molybdenite (moly disulfide) (#194), pair made of Se substituting for S and a S vacancy, 2H polytype, experimental lattice constants, charge state 0 by r2SCAN (remark: such values missed their lab check, which had only other elements) => Mo 3d initial-state CLS (binding-energy scale, perfect-crystal reference) of one atom at a distance of 1.9 Å from the defect centre -0.10 eV, mean initial-state S 2p binding energy shift of 2 atoms at 2.7 Å from the defect centre, relative to the pristine crystal 0.01 eV, mean initial-state Mo 3d binding energy shift of 2 atoms at 2.9 Å from the defect centre, relative to the pristine crystal -0.04 eV, S 2p initial-state CLS (binding-energy scale, perfect-crystal reference) of one atom at a distance of 3.5 Å from the defect centre 0.05 eV, S 2p initial-state CLS (binding-energy scale, perfect-crystal reference) of one atom at a distance of 3.6 Å from the defect centre -0.12 eV, Mo 3d initial-state CLS (binding-energy scale, perfect-crystal reference) of one atom at a distance of 3.6 Å from the defect centre -0.04 eV